| Crystal | Space group | System | Theory | Remark | Result |
|---|---|---|---|---|---|
| AgAlSeS | Cc | - | r2SCAN | - | average distance from S to its 4 nearest neighbors 2.410 Å |
| Ag2CdSe4 | I41/a | external pressure of 2 GPa | r2SCAN | doubtful: the cell's symmetry or starting geometry may have kept it from a lower structure; without LO-TO splitting | maximum zone-center phonon frequency (no LO-TO splitting) 249 cm^-1 |